Compound & System & Method & Remark & Minimum bond distance r_min(Ti–Si) [Å] & Longest Ti-Si bond distance [Å] & r(Ti_surf–O_ads) [Å] & r(Ti_surf–N_ads) [Å] \\
\hline
bare C54-TiSi2(001) & surface Ti atom (bonded to 7 Si, and to O and N of the adsorbate; 0.1 Å above the adsorbate-free surface's top heavy atom) beside intact adsorbed N2O, coverage 0.64 per nm² & r2SCAN+rVV10 & the thin slab distorts; the surface is metastable, as it has a lower form; at best metastable, as a reacted form is lower & 2.62 & 2.87 & 1.92 & 2.12 \\